First-principles data

At the HSE06 level, Mg on Hf's site next to Ti on Hf's site in HfZrO4 (Pc) (polar orthorhombic phase, Hf and Zr in alternate (001) planes, charge -1, spin 1/2, about C1 symmetry, nucleus: O with 1 Mg at 2.10 Å, 1 Hf at 2.28 Å and 1 Zr at 2.29 Å, with the most spin) (remark: this charge is never the stable one) shows an isotropic ¹⁷O hyperfine coupling a of -47.6 MHz, an axial ¹⁷O hyperfine coupling b (A∥ = a + 2b) of -128 MHz, a quadrupole coupling eQVzz/h of ¹⁷O of -14.8 MHz, a field-gradient asymmetry η of 0.03, a net spin on the atom (in its Voronoi cell) of 0.872 electrons and a net s spin on the atom (in its PAW sphere) of 0.012 electrons. At the PBEsol on HSE06 geometries level, the (Ta_Hf + N_i) complex in monoclinic hafnium oxide (P2_1/c, no. 14) (charge +1, spin 1/2, about C1 symmetry, nucleus: O with 1 N at 1.34 Å, 1 Ta at 2.03 Å and 2 Hf at 2.53 to 2.73 Å, part of the defect, 1.34 Å from the atom with the most spin) (remark: this charge is never the stable one) shows an isotropic ¹⁷O hyperfine coupling a of -14.9 MHz, an axial ¹⁷O hyperfine coupling b (A∥ = a + 2b) of -57.8 MHz, a quadrupole coupling eQVzz/h of ¹⁷O of -8.17 MHz and a net spin on the atom (in its Voronoi cell) of 0.323 electrons. According to HSE06, the (Mg_Ti + V_O) complex in tetragonal strontium titanate (I4/mcm, no. 140) (charge +1, spin 1/2, on the O site with 4 Sr and 2 Ti at a mean 2.49 Å, about C1 symmetry, nucleus: O with 2 Ti at 1.87 to 2.07 Å and 3 Sr at 2.60 to 3.04 Å, 2.69 Å from the atom with the most spin) (remark: this charge is never the stable one; some of the distortion may be the host's own) has an isotropic ¹⁷O hyperfine coupling a of -1.12 MHz, an axial ¹⁷O hyperfine coupling b (A∥ = a + 2b) of -2.72 MHz, a quadrupole coupling eQVzz/h of ¹⁷O of -1.34 MHz, a field-gradient asymmetry η of 0.79, a net spin on the atom (in its Voronoi cell) of 0.012 electrons and a net p spin on the atom (in its PAW sphere) of 0.013 electrons. According to PBEsol on HSE06 geometries, the point defect Nb_Mg in magnesium oxide (charge +2, spin 1/2, about D4h symmetry, nucleus: O with 1 Nb at 2.00 Å and 5 Mg at 2.18 to 2.27 Å, 2.0 Å from the atom with the most spin, mean of 2 alike) has an isotropic ¹⁷O hyperfine coupling a of 1.36 MHz, an axial ¹⁷O hyperfine coupling b (A∥ = a + 2b) of -0.87 MHz, a quadrupole coupling eQVzz/h of ¹⁷O of 0.66 MHz and a net spin on the atom (in its Voronoi cell) of -0.003 electrons. At the DD-PBE0 on HSE06 geometries level, the (C_Al + Ca_Al) complex in corundum (alumina) (charge +1, spin 1/2, about C1 symmetry, nucleus: O with 2 Al at 1.80 to 1.83 Å and 1 Ca at 2.08 Å, with the most spin) (remark: a lower, rearranged state exists) shows an isotropic ¹⁷O hyperfine coupling a of -84.1 MHz, an axial ¹⁷O hyperfine coupling b (A∥ = a + 2b) of -111 MHz, a quadrupole coupling eQVzz/h of ¹⁷O of -12.8 MHz and a net spin on the atom (in its Voronoi cell) of 0.701 electrons. At the PBEsol on HSE06 geometries level, Bi on Hf's site in HfSiO4 (I41/amd) (charge 0, spin 1/2, about D2d symmetry, nucleus: O with 1 Si at 1.63 Å, 1 Hf at 2.20 Å and 1 Bi at 2.21 Å, 2.21 Å from the atom with the most spin, mean of 4 alike) shows an isotropic ¹⁷O hyperfine coupling a of -50.3 MHz, an axial ¹⁷O hyperfine coupling b (A∥ = a + 2b) of -15.2 MHz, a quadrupole coupling eQVzz/h of ¹⁷O of 3.77 MHz and a net spin on the atom (in its Voronoi cell) of 0.095 electrons. According to DD-PBE0 on HSE06 geometries, the point defect Cr_Zr in monoclinic zirconia (P2_1/c, no. 14) (charge -1, spin 3/2, about C1 symmetry, nucleus: O with 1 Cr at 2.05 Å and 2 Zr at 2.06 to 2.14 Å, 2.05 Å from the atom with the most spin) has an isotropic ¹⁷O hyperfine coupling a of 3.40 MHz, an axial ¹⁷O hyperfine coupling b (A∥ = a + 2b) of 1.24 MHz, a quadrupole coupling eQVzz/h of ¹⁷O of -2.66 MHz and a net spin on the atom (in its Voronoi cell) of 0.011 electrons. At the r²SCAN on HSE06 geometries level, the (Fe_Ga + Li_Ga) complex in beta-gallium oxide (charge 0, spin 5/2, on the Ga site with 4 O at a mean 1.84 Å and the Ga site with 6 O at a mean 2.00 Å, about C1 symmetry, nucleus: O with 1 Fe at 1.73 Å, 1 Ga at 1.87 Å and 1 Li at 1.96 Å, 1.73 Å from the atom with the most spin) (remark: in a test radical the isotropic part was over 25% off the all-electron value) shows an isotropic ¹⁷O hyperfine coupling a of -7.63 MHz and an axial ¹⁷O hyperfine coupling b (A∥ = a + 2b) of 5.79 MHz. At the r²SCAN on HSE06 geometries level, the (Ga_In + N_O) complex in bixbyite indium oxide (charge 0, spin 1/2, on the In site with 6 O at a mean 2.19 Å, about C1 symmetry, nucleus: O with 3 In at 2.10 to 2.20 Å and 1 Ga at 2.25 Å, 2.69 Å from the atom with the most spin) (remark: in a test radical the isotropic part was over 25% off the all-electron value) shows an isotropic ¹⁷O hyperfine coupling a of -25.9 MHz and an axial ¹⁷O hyperfine coupling b (A∥ = a + 2b) of -13.5 MHz. According to DD-PBE0 on HSE06 geometries, the (Si_Ge + Y_Ge) complex in quartz-type germanium dioxide (charge 0, spin 1/2, about C1 symmetry, nucleus: O with 1 Ge at 1.70 Å and 1 Y at 2.08 Å, 2.87 Å from the atom with the most spin) (remark: a lower, rearranged state exists) has an isotropic ¹⁷O hyperfine coupling a of -9.01 MHz, an axial ¹⁷O hyperfine coupling b (A∥ = a + 2b) of -5.35 MHz, a quadrupole coupling eQVzz/h of ¹⁷O of -5.99 MHz and a net spin on the atom (in its Voronoi cell) of 0.029 electrons. According to DD-PBE0 on HSE06 geometries, the (F_O + F_O) complex in bixbyite yttrium oxide (charge -1, spin 1/2, about C1 symmetry, nucleus: O with 4 Y at 2.22 to 2.28 Å, 3.97 Å from the atom with the most spin) has an isotropic ¹⁷O hyperfine coupling a of -14.8 MHz, an axial ¹⁷O hyperfine coupling b (A∥ = a + 2b) of -3.57 MHz and a net spin on the atom (in its Voronoi cell) of 0.066 electrons.